According to CCSD(T)//PBE0-D3(BJ), the gas-phase reaction VCl3I → VCl3 + I (remark: the program warned about an electronic state) has a bond-breaking enthalpy at 298 K of 184.7 kJ/mol.

According to r2SCAN-D4//PBE0-D3(BJ), the gas-phase reaction Ti(nPr)(OMe)3 → Ti(OMe)3 + nPr has a bond-breaking enthalpy at 298 K of 223.1 kJ/mol.